DFT results

According to MACE-MPA-0 (machine-learned potential), Zn6NiCoRh4 (I4/mmm, no. 139) has a polycrystalline shear modulus in the Voigt-Reuss-Hill approximation of 66.09 GPa, a Young's modulus (Voigt–Reuss–Hill average) of 173.2 GPa, an elastic stiffness constant C11 of 266.1 GPa, an elastic stiffness constant C12 of 58.95 GPa, an elastic stiffness constant C13 of 128.6 GPa and an elastic stiffness constant C33 of 205.9 GPa.

At the HSE06 level, InZnPTe (R3m, no. 160) shows a calculated minimum vertical band gap of 1.287 eV.

According to PBEsol, Pt3SSe3Te2 (Cm) has a DOS within ~0.2 eV of EF of 0.317 states/eV per atom.

According to LDA, Al2Se5 (C2/m, no. 12) has a mh* (harmonic average over directions) of 0.758 m_e.

According to EAM (force field), Ni3Pt2CoFe2 (Pmmm, no. 47) ([100] axis strained uniaxially by -0.75%) has a cell volume per atom of 11.6 Å3/atom.

At the PBEsol level, AuAgCs2Cl6 (I4/mmm, no. 139) ([001] axis strained uniaxially by +2.4%) shows an average lateral strain of -0.262 %.

At the MACE-MPA-0 (machine-learned potential) level, Nb5B6 (Cmmm, no. 65) shows a cell volume per atom of 11.0 Å3/atom.

At the PBEsol level, AlAgS2 (Amm2, no. 38) shows a DOS within ~0.4 eV of EF of 0.116 states/eV per atom.

At the r2SCAN level, TaZrK2O6 (Fm-3m, no. 225) (biaxial ε∥ = +0.75%, (001) plane) shows a cell volume per atom of 13.8 Å3/atom.

At the r2SCAN+rVV10 level, W3MoO12 (Pmmm) (+1.6% biaxial strain in the (010) plane) (remark: doubtful) shows a mh* (harmonic average over directions) of 1.735 m_e.

According to r2SCAN, MoTi3Si4 (Pm, no. 6) (biaxial ε∥ = -1.5%, (001) plane) has a cell volume per atom of 14.3 Å3/atom.

At the LDA (VWN) level, Mo2Ta3Nb4 (P-3m1, no. 164) (remark: doubtful) shows a DOS within ~0.2 eV of EF of 1.020 states/eV per atom.

At the SevenNet-l3i5 (machine-learned potential) level, Pd2AuTe6 (P-31m) (P-31m order with 67% unlike pairs) shows a cell volume per atom of 25.9 Å3/atom.

At the HISS level, C18H10Cl2N2 (P2_1/c, no. 14) (remark: doubtful) shows a CBM effective mass of 3.03 m_e.

At the PBEsol level, MgLi2Cl4 (Cmmm, no. 65) (with the lattice vectors of Li2MgBr4) (remark: doubtful) shows a mh* (harmonic average over directions) of 2.526 m_e.

According to Stillinger-Weber (force field), ZnCd2S2Se (P3m1, no. 156) (P = 6 GPa) has a cell volume per atom of 22.1 Å3/atom.